DFT results

* ferroelectric o-phase (Pca21) Hf$_{0.5}$Zr$_{0.5}$O$_2$ (001) layer between two grounded W (110) contacts, 8 cation planes thick, ordered alloy, bcc W strained to fit the film, abrupt single-domain model, polarization counted from cubic fluorite, with 1 O added for each outermost cation at its top interface, polarized toward the top interface, at the interface that the polarization points away from: r²SCAN+rVV10 (remark: not checked against measurements) interfacial Hf–W contact density (Hf in the film, W in the electrode) 15.1 per nm², closest Hf(film)···W(electrode) contact 2.93 angstrom, mean contact distance d(Hf_film–W_electrode) 3.51 angstrom